Simulation summary

We ran SevenNet-l3i5+D3(BJ) (machine-learned potential) on cadmium mercury zinc telluride (CdHgZn2Te4) [No. 6] and found that its formation energy is -0.3 eV/atom.
When VNi intermetallic [No. 51] is calculated with MS-B86bl (remark: doubtful: it includes the strain energy of another functional's geometry), the formation energy is -0.2 eV/atom.
We ran r2SCAN on CdHgSi2P4 [No. 82] (remark: doubtful: it includes the strain energy of another functional's geometry) and found that its formation energy is -0.2 eV/atom.
We ran WC on Y2PtZn intermetallic [No. 123] and found that its formation energy is -0.8 eV/atom.